With DFT (r2SCAN), we obtain for W at the Σ7 (0001) twist grain boundary in hcp Ru (0.75 solute atoms per nm²) (remark: this method missed its lab check) an E_seg at the most stable site (reference: most stable site in bulk Ru, negative = bound) of -0.16 eV.